Simulation summary

With r2SCAN with HSE06's shift, we obtain for melt-quenched amorphous Si0.44Ta0.32Zr0.24O2.16 (remark: a learned potential made the glass) a computed optical band gap Eg from the Tauc plot of 5.23 eV and a refractive index at 633 nm of 1.813. Calculations on amorphous Si95Mg5 oxide with r²SCAN (remark: a learned potential made the glass) yield a total dielectric constant (electronic + ionic) of 4.02. With r²SCAN, we obtain for melt-quenched amorphous In0.52Sn0.3Zn0.11Si0.07O1.63 (remark: a learned potential made the glass) a total dielectric constant (electronic + ionic) of 15.5. With r2SCAN+rVV10, we obtain for amorphous Si37B32Zn31 oxide (remark: a learned potential made the glass) a mass density (ρ) of 2.938 g/cm³, a modulus of elasticity in tension of 51.8 GPa, an average number of nearest neighbors per cation of 3.74, an average bond length of 1.681 Å and an energy of formation ΔEf of -2.46 eV atom⁻¹.